First-principles data

the gas-phase dissociative ionization e⁻ + RhH(CO)2 → RhH(CO) + CO⁺ + 2 e⁻ was studied in r²SCAN-D4//ωB97X-D3(BJ) (remark: not checked against measurements), where its thermochemical threshold at 0 K equals 15.71 eV.
Reacted SiCl4 (split into Cl2Si (on Ru) and 2 × Cl (on Al and Ru)) on bare RuAl(110) (coverage 1.00 per nm²) was studied in r²SCAN on r²SCAN+rVV10 geometries (remark: other products may be lower), where its work function (WF) of the surface with the adsorbed species equals 4.89 eV.
Within B2GP-PLYP-D3(BJ)//ωB97X-D3(BJ), the gas-phase ion-pair formation e⁻ + GaMe2(nBu) → GaMe(nBu)⁺ + CH3⁻ + e⁻ (remark: not checked against measurements) is found to have a thermochemical threshold at 0 K of 8.76 eV.
The reaction O-H* + HfCp2Me2 → O-Hf(C5H5)2Me* + CH4 (HfCp2Me2 = bis(cyclopentadienyl)dimethylhafnium) on a-TiO2 slab with 4.1 surface OH per nm² (10 Pa gas pressure, 1.46 nm² cell) was studied in transition-state theory on ωB97M-V//r²SCAN+rVV10 (remark: r2SCAN+rVV10 missed its lab check on sticking probabilities; one patch of a glass that a learned potential made), where its Arrhenius parameter Ea for the rate constant from the adsorbed state at 250 °C equals 0.40 eV, its log10 of the first-order rate constant for reaction of the adsorbed species, in s⁻¹, at 250 °C equals 7.9, its lg(k_rev/s⁻¹), T = 250 °C equals -12.4 and its log10 of the reactive uptake coefficient at 250 °C equals -0.2.
Within TASK, oxygen-vacancy–nitrogen complex near the interface of an amorphous Al2O3 film on amorphous InGaZnO4 (distance from interface 2 into the amorphous InGaZnO4: 2.5 Å) (remark: one site in one model; a metastable level in HSE06; includes a wider rearrangement of the stack; the same calculation in HSE06 missed its lab check) is found to have a Fermi level above the amorphous InGaZnO4 VBM at which charge states +2 and +1 have equal formation energy of 1.33 eV and a Fermi level above the amorphous InGaZnO4 VBM at which charge states +1 and 0 have equal formation energy of 1.13 eV.
Within scalar-relativistic Hartree-Fock, a system of two uncharged Zn atoms in free space (lowest state identified, atoms colliding head-on, vs. initial relative kinetic energy) (remark: not checked against measurements) is found to have a closest-approach distance at 1000 eV of 0.554 Å and a closest-approach distance at 3000 eV of 0.3892 Å.
Within r²SCAN + transition-state theory with a kT/h prefactor, an As dangling bond (back-bonds to one As, one Ga and one In) near Al2O3 on In0.5Ga0.5As(001) with an As-terminated surface (1.4 Å into the In0.5Ga0.5As from interface 2, the lower As-terminated (001) face of In0.5Ga0.5As against Al2O3, total charge -1, reaction: As-H + H in a bond of the channel → bare As + H2) (remark: one path at one site in one model; the bonds that change differ from those named; not checked against measurements) is found to have a decadic logarithm of the forward rate constant in 1/s, corrected for zero-point energy, at 125 °C of -0.9, a decadic logarithm of the forward rate constant in 1/s, corrected for zero-point energy, at 400 °C of 5.0, a base-10 logarithm of the reverse rate constant (s⁻¹) including zero-point energy at 125 °C of -1.4 and a base-10 logarithm of the reverse rate constant (s⁻¹) including zero-point energy at 400 °C of 4.7.
Within r²SCAN with half a core hole, an O atom (neighbours Ga at 1.82 Å (which has 4 O), Zn at 1.98 Å (5 O), Zn at 2.03 Å (4 O), In at 2.24 Å (6 O); 2.3 Å from the defect) at an O vacancy (charge +2; the missing O was bonded to 2 Ga and 2 Zn; nearest metals Ga at 2.1 Å, Zn at 2.2 Å, Zn at 2.3 Å, Ga at 2.3 Å and In at 3.4 Å) in InGaZnO4 (amorphous, quench rate = 3 K/ps) (broadening = 1 eV, energy calibrated to expt. ZnO peak) (remark: such values missed their lab check; a learned potential made the glass) is found to have a leading-edge position of the O K-edge XAS at σ_abs = 0.25 Mb of 531.91 eV, an O K-edge XAS intensity-weighted average energy (IWAE, 528–548 eV) of 539.42 eV, an O K-edge NEXAFS peak position (1st of 2) of 534.8 eV and an O K-edge NEXAFS peak energy (2nd peak out of 2) of 541.1 eV.
Within ωB97M-V//ωB97X-D3(BJ), the gas-phase fragmentation [CF3OH]⁻ (weakly associated fragments) → [CF2OH]⁻ + F (parent molecule: trifluoromethanol) (remark: not checked against measurements) is found to have a reaction energy for dissociation at 0 K of 4.70 eV.
AlCl4(ads) → AlCl3(ads) + Cl(ads) on Al-terminated Al3Ti(110) was studied in optB88-vdW//rev-vdW-DF2 (remark: this method puts whole depositions too far uphill), where its ΔE_rxn (species adsorbed separately) equals -0.34 eV.
the gas-phase ion-pair formation e⁻ + GeH(NMe2) → GeH⁺ + NMe2⁻ + e⁻ was studied in B2GP-PLYP-D3(BJ)//ωB97X-D3(BJ) (remark: not checked against measurements), where its thermochemical threshold at 0 K equals 10.67 eV.
An unsupported 1.36-nm-thick nanosheet with (110) faces, made of tetragonal WSi2 (tungsten disilicide) in No. 139 (6-monolayer film, J ∥ [1-1-1], 300 K) was studied in DFT (r2SCAN) (remark: not checked against measurements), where its ballistic conductance per unit width at E − EF = -0.2 eV equals 7.91 G₀/nm, its ballistic conductance per unit width at E − EF = -0.1 eV equals 7.80 G₀/nm, its ballistic conductance per unit width at E − EF = +0.1 eV equals 5.77 G₀/nm and its ballistic conductance per unit width at E − EF = +0.2 eV equals 5.28 G₀/nm.
Within rev-vdW-DF2, AlCl3 on a (2×1)-O overlayer at threefold hollows on Mo(110), θ_O = 1/2 ML (molecular adsorbate, areal density 0.89 nm⁻²) (remark: at best metastable, as a reacted form is lower in r2SCAN+rVV10) is found to have a shortest Al-O bond length between adsorbate and surface of 1.80 Å.
an isolated system of one neutral sodium atom and one neutral bromine atom (ΔE = E_pair − ΣE_atom, lowest electronic state identified) was studied in scalar-relativistic r²SCAN (remark: not checked against measurements), where its energy relative to the separated atoms at R = 0.2 Å equals 7402.5 eV, its energy relative to the separated atoms at R = 0.25 Å equals 4668.8 eV, its energy relative to the separated atoms at R = 0.3 Å equals 3061.6 eV, its energy relative to the separated atoms at R = 0.35 Å equals 2079.9 eV, its energy relative to the separated atoms at R = 0.4 Å equals 1461.7 eV and its energy relative to the separated atoms at R = 0.45 Å equals 1062.0 eV.
Within hybrid DFT (HSE06), O on S's site beside a vacancy of S in the same plane in free-standing monolayer 2H-MoS2 (remark: a lower bound, as the guest's own compounds aren't counted; not checked against measurements) is found to have a formation energy at q = 0 under molybdenum-rich conditions with O2 gas as the oxygen source of -1.04 eV and a formation energy at q = 0 under sulfur-rich conditions with O2 gas as the oxygen source of 1.88 eV.
An F atom (bonded to Si, and to Ti of the surface; one of 4 alike) of intact adsorbed SiF4 on clean TiN(100) (θ = 0.86 nm⁻²) was studied in PBEsol ΔSCF on r²SCAN+rVV10 geometries (remark: its lab check passed, but had no case like this), where its Fermi-referenced F 1s XPS binding energy calibrated to a single measured peak equals 686.91 eV.
a perovskite cell of 4 SrTiO3 units with 1 of its titanium atoms replaced by zirconium (film orientation: (001), biaxial strain: -3%, space group: P4, axes: pseudocubic with a ≤ b, single domain, temperature: 0 K, fixed strain) was studied in DFT (PBEsol) (remark: the same calculation in r2SCAN+rVV10 missed its lab check; for one orientation of the dopants; the cell is polar, so this may be a frozen ferroelectric's response; r2SCAN+rVV10 missed a lab check of how strain shifts anatase's soft mode; omits the quantum motion that keeps real SrTiO3 non-polar), where its induced out-of-plane polarisation at a field of 1 MV/cm, in the softer sense equals 3.83 μC cm⁻² and its energy-storage density W at 1 MV/cm normal to the film in the softer sense equals 1.93 J/cm³.
adsorbed OH on the (111) surface of nickel (slab area 0.85 × 10⁻¹⁴ cm² per cell) was studied in rev-vdW-DF2 (remark: at best metastable in rev-vdW-DF2), where its work function at a coverage of 14.2 per nm² equals 5.18 eV, its average Bader charge per adsorbate at a coverage of 14.2 nm⁻² equals -0.47 e, its work function at a coverage of 15.3 per nm² equals 4.97 eV and its average Bader charge per adsorbate at a coverage of 15.3 nm⁻² equals -0.48 e.
An N atom (bonded to 4 Ti at 1.85 to 2.43 Å; 2.2 Å from the defect's centre; 0.4 Å into the electrode from the electrode's outer plane that the polarization points towards) at interstitial O (2.6 Å into the electrode from the electrode's outer plane that the polarization points towards) in a stack of TiN(111)/orthorhombic Hf0.5Zr0.5O2/TiN(111) stack with 5.6 additional O atoms per nm² was studied in r²SCAN ΔSCF (remark: atoms' shifts narrowly missed their lab check; one small model of the interface; the oxide has a head-to-head domain wall), where its XPS binding energy of N 1s with respect to the Fermi level, calibrated to a single experimental line equals 396.22 eV and its shift in the nitrogen 1s binding energy from its average in the interior of the electrode in the structure without the defect equals -0.76 eV.
Within ωB97M-V//ωB97X-D3(BJ), the dipolar dissociation (DD) channel e⁻ + PHCl → Cl⁻ + [PH]⁺ + e⁻ (gas phase) (remark: not checked against measurements) is found to have a thermochemical threshold at 0 K of 9.79 eV.
Within transition-state theory with Eckart tunneling on ωB97M-V//ωB97X-D3(BJ), the gas-phase ligand exchange Nb((CH3)3CN)(N(CH3)2)3 + SiH2Cl2 → Nb((CH3)3CN)(N(CH3)2)2Cl + SiH2ClN(CH3)2 (remark: not checked against measurements; overstated, as the saddle lies below the reactants) is found to have a log10 of the fraction of collisions leading to reaction at 100 °C (high-pressure limit) of -6.5, a log10 of the fraction of collisions leading to reaction at 200 °C (high-pressure limit) of -6.6, a log10 of the fraction of collisions leading to reaction at 300 °C (high-pressure limit) of -6.6 and a log10 of the fraction of collisions leading to reaction at 400 °C (high-pressure limit) of -6.6.
Within PBEsol on r²SCAN+rVV10 geometries, the Si_Hf defect at the head-to-tail 90° (011) domain wall in Pca21 Hf0.5Zr0.5O2 (a twin that exchanges b and c, by the operation (a,c,b), cations ordered in planes that alternate along a, charge 0, defect at (0, 0, 0) of the non-polar parent's cell, one defect per 75 Å² of wall) (remark: not checked against measurements; the wall slides freely from some places; the wall is held partway through a step, so it depends on the defects' spacing) is found to have a trapping energy of the defect at the domain wall, positive if attractive of 0.409 eV.
the aqueous conversion of [Cu(CH4N2O)(H2O)2]⁺ (distorted T-shaped, singlet, ligand bound by 1 carbonyl O) to [Cu(CH4N2O)(H2O)]⁺ (linear, singlet, ligand bound by 1 carbonyl O) (balanced by liquid water; ligand, in any protonation state: urea) was studied in PBE0-D3(BJ)/SMD//B3LYP-D4 with no outer waters (remark: not checked against measurements), where its standard free energy change ΔG° at 25 °C equals -4.9 kJ/mol.
Within LAK on r²SCAN geometries, an In atom (bonded to 4 O; to 6 O without the defect; 2.64 Å from the defect) at an O vacancy holding two H (charge 0; as two H on metals; the missing O was bonded to 4 In; nearest metals In at 2.3 Å, In at 2.6 Å, In at 2.6 Å, In at 2.8 Å and Zn at 3.0 Å) in non-crystalline In-Zn oxide of metal composition In:Zn = 1:2 (remark: such values missed their lab check, which had only other elements; a learned potential made the glass) is found to have a quadrupole coupling constant C_Q of ¹¹⁵In of 239 MHz.
a stack of SiO2 on 3C-SiC(001) (interface 2) was studied in DFT (r2SCAN) (remark: one small model of the interface; the same calculation in HSE06 missed its lab check), where its valence band offset (VBM of 3C-SiC less that of amorphous SiO2) equals 1.69 eV and its conduction band offset (CBM of amorphous SiO2 less that of 3C-SiC) equals 2.95 eV.
monoclinic (P21/c) HfO2 with Zr on 25% of the cation sites, with the dopants filling adjacent cation planes in turn, normal to the polar phase's c axis (stress-free, Hf24Zr8O64 cell) was studied in DFT (LDA), where its εr^S (static, mean) equals 18.0, its smallest principal component of the clamped static dielectric tensor equals 14.6, its middle eigenvalue of the static dielectric tensor at fixed strain equals 18.6 and its highest principal static relative permittivity at constant strain equals 20.7.
Within RPBE//rev-vdW-DF2, dissociation of adsorbed SiHF3 into adsorbed SiF3 and an adsorbed H atom on Si-terminated IrSi(011) (axes b < a < c) (remark: not checked against measurements) is found to have a ΔE_rxn (species adsorbed separately) of -0.92 eV.
Within LAK on r²SCAN geometries, an O atom (bonded to 3 In and 1 Zn; 3.97 Å from the defect) at an O vacancy holding two H (charge +2; as one H on metal and a hydroxyl; the missing O was bonded to 2 In, 1 Ga and 1 Zn; nearest metals In at 1.6 Å, Ga at 2.4 Å, In at 2.5 Å, Zn at 2.8 Å and In at 3.7 Å) in a-InGaZnO (In:Ga:Zn = 4:1:1) (remark: such values missed their lab check; a learned potential made the glass; the sign means little, as η is near 1) is found to have a NQCC C_Q for ¹⁷O of 2.93 MHz.
The (354) surface of cubic Al (aluminum) in No. 225 (unreconstructed (111) vicinal) was studied in RPBE on rescaled PBEsol geometries (remark: not checked against measurements), where its vacuum work function equals 4.06 eV. In experiments on Al (Fm-3m), the work function is 4.25 eV (clean surface in vacuum).
Within ωB97M-V/C-PCM//B3LYP-D4, Si-O bond breaking (Zr silicate cluster: Si(OH)3-OZr(OH)3, etchant: HF, solvent: water) (microsolvated by 3 extra waters, 1 mol/L etchant, associative route) (remark: this method missed its lab check; the metal has fewer neighbors than in many solids, so may react far more easily than its film; the metal may hold too few waters; forms with a further bridge, which can be much lower, were left out) is found to have a Gibbs free energy barrier at 25 °C (largest rise from the reactants or any preceding minimum) of 67.6 kJ/mol and a log10 of the pseudo-first-order Eyring rate constant per bond in s⁻¹ at 25 °C and 1 mol/L etchant of 1.0.
Within r²SCAN+rVV10, the reaction SiMe3(NMe2) → SiMe3* + NMe2* (SiMe3(NMe2) = (dimethylamino)trimethylsilane) on bare amorphous HfO2 surface (1.19 nm² of surface per supercell) (remark: one patch of a glass that a learned potential made) is found to have a Bader charge on the reacting O atom in the transition state of -1.50 e, a Bader charge on the reacting Hf atom in the transition state of 2.68 e, a Bader charge on the reacting Si atom in the transition state of 2.94 e and a Bader charge on the reacting N atom in the transition state of -1.26 e.
Interstitial Sc in diamond cubic Si in Fd-3m (charge +2, spin 1/2, about C3v symmetry, nucleus: Si with 4 Si at 2.33 to 2.35 Å, 4.82 Å from the atom with the most spin) was studied in PBEsol on HSE06 geometries (remark: the isotropic part lacks core polarization), where its ²⁹Si isotropic hyperfine coupling constant equals -15.3 MHz and its anisotropic ²⁹Si hyperfine constant b (A∥ = a + 2b) equals -0.21 MHz.